Simulation summary

Q: What does r2SCAN give for Nb3 O6 Sr1 (space group P6_322)?
A: The theoretical density is 5.37 g cm⁻³, the decomposition energy (negative if stable) is 34 meV per atom, the E_coh per atom is 6.66 eV per atom and the DOS at the Fermi level is 0.29 per eV per atom.

Q: What does HSE06 give for Ag1 Br1 O1 Pb1 (space group P4/nmm)?
A: The computed E_g^dir is 1.19 eV.